Calculated properties

[DFT (PBEsol)] ScInAl2N4 (Pm): ΔHf = -1.1 eV atom⁻¹
[PET-OMat-S (machine-learned potential)] TaNbC2 (P-6m2): ΔHf = -0.4 eV atom⁻¹
[MACE-MPA-0 (machine-learned potential)] CuBiO2 (R-3m): ΔHf = -0.7 eV atom⁻¹
[PET-MAD-S 1.6 (machine-learned potential)] Ge3Sn (C2/m): ΔHf = 0.1 eV atom⁻¹
[DFT (PBEsol)] ilmenite-type SnMnO3: ΔHf = -1.6 eV atom⁻¹
[DFT (PBEsol)] LiAuSb (P-43m) (remark: doubtful: it includes the strain energy of another functional's geometry): ΔHf = -0.2 eV atom⁻¹
[DFT (PBEsol)] BeBr2 (P3121): ΔHf = -1.1 eV atom⁻¹ [experiment: BeBr2 (Ibam): formation enthalpy -88.4 kcal/mol (298 K)]
[DFT (PBE)] NiSnC (F-43m): ΔHf = 1.2 eV atom⁻¹
[DFT (PBEsol)] LaAuTi2O6 (P4/mmm) (remark: doubtful: it includes the strain energy of another functional's geometry): ΔHf = -2.6 eV atom⁻¹
[SevenNet-0 (machine-learned potential)] PdAuSn8 (C222): ΔHf = -0.2 eV atom⁻¹
[SevenNet-0 (machine-learned potential)] ZrTi2SnO8 (Imm2): ΔHf = -2.8 eV atom⁻¹
[PET-OMAD-S+D3(BJ) (machine-learned potential)] Hf3SSe5 (P3m1): ΔHf = -1.4 eV atom⁻¹